Q: What does rev-vdW-DF2 give for CHC(ads) on Ir(211) (1.09 nm² cell)?
A: The work function (5.5 per nm²) is 4.24 eV, the mean Bader charge per adsorbate (5.5 per nm²) is -0.49 e, the work function (6.4 per nm²) is 4.08 eV, the mean Bader charge per adsorbate (6.4 per nm²) is -0.48 e, the work function (7.3 per nm²) is 3.80 eV and the mean Bader charge per adsorbate (7.3 per nm²) is -0.48 e.

Task: estimate the rev-vdW-DF2//r2SCAN+rVV10 result for initially bare Al(100), after adsorbing 25.1 O per nm² (1.27 nm² cell) (remark: a rebuilt layer, which a real surface needn't reach; r2SCAN+rVV10 missed its lab check on level shifts).
Answer: work function 3.60 eV and change in work function from the unmodified surface -0.83 eV

Task: estimate the RPBE on rescaled r2SCAN geometries result for a freestanding 2.92 nm (110) film of W [Im-3m] (13 atomic layers) (remark: this method missed its lab check on elements' work functions).
Answer: work function 4.66 eV

Q: What does r2SCAN+rVV10 give for pseudomorphic Re on Ir(111) (3 monolayers)?
A: The work function is 5.37 eV, the shortest distance from the first layer to substrate Ir is 2.66 Å, the Bader charge per atom of the first layer is 0.27 e, the magnitude of the top layer's Hirshfeld spin moment per atom is 0.00 μB and the top layer's d-band centre relative to the Fermi level is -0.68 eV.

Task: estimate the rev-vdW-DF2 result for an adlayer of atomic Si on Si/Ti-terminated C54-TiSi2(131) (axes a < b < c) (1.11 nm² cell).
Answer: work function (0.9 per nm²) 4.67 eV, mean Bader charge per adsorbate (0.9 per nm²) -0.23 e, work function (2.7 per nm²) 5.06 eV, mean Bader charge per adsorbate (2.7 per nm²) -0.15 e, work function (8.1 per nm²) 5.21 eV and mean Bader charge per adsorbate (8.1 per nm²) -0.11 e

Q: What does rev-vdW-DF2 give for the MeCp/Rh(211) adlayer (1.78 nm² cell) (remark: a forced packing, past saturation)?
A: The work function (3.9 per nm²) is 3.74 eV, the mean Bader charge per adsorbate (3.9 per nm²) is -0.26 e, the work function (4.5 per nm²) is 3.73 eV and the mean Bader charge per adsorbate (4.5 per nm²) is -0.24 e.

Q: What does r2SCAN+rVV10 give for single copper atom on free-standing graphene with a C monovacancy under a 2% biaxial tensile strain (where it lands, in a periodic sheet of 71 atoms)?
A: The work function (on the atom's side) is 4.34 eV.

Task: estimate the rev-vdW-DF2 result for an adlayer of NH on Al-terminated γ-TiAl(110) (1.37 nm² cell).
Answer: work function (8.8 per nm²) 2.85 eV

Q: What does rev-vdW-DF2 give for an adlayer of CH3C on Mo/Si-terminated tetragonal MoSi2(110) (1.25 nm² cell)?
A: The work function (6.4 per nm²) is 3.73 eV, the mean Bader charge per adsorbate (6.4 per nm²) is -1.47 e, the work function (7.2 per nm²) is 3.58 eV and the mean Bader charge per adsorbate (7.2 per nm²) is -1.45 e.

Q: What does rev-vdW-DF2 give for AlCl-covered Al/Sc-terminated Al3Sc(111) (1.16 nm² cell)?
A: The work function (10.3 per nm²) is 5.29 eV and the mean Bader charge per adsorbate (10.3 per nm²) is -0.18 e.

Task: estimate the r2SCAN result for a freestanding 0.42 nm (0001) film of VSi2 [P6_222] (2 atomic layers) (remark: this method missed its lab check on elements' work functions; magnetic here, unlike the bulk, perhaps spuriously).
Answer: work function 4.22 eV

Task: estimate the r2SCAN+rVV10 result for a pseudomorphic Zn film on monolayer WSe2 (3 monolayers).
Answer: work function 4.44 eV, shortest distance from the first layer to substrate Se 2.65 Å, Bader charge per atom of the first layer 0.14 e and magnitude of the top layer's Hirshfeld spin moment per atom 0.00 μB